{"formula": "orthorhombic PtNiGeSi(010)", "sg": "Pmc2₁, orthorhombic", "case": "17.7 Å thick film", "xc": "GGA-PBE", "electronic density of states near the Fermi level (within about 0.2 eV) [states/eV per atom]": 0.400}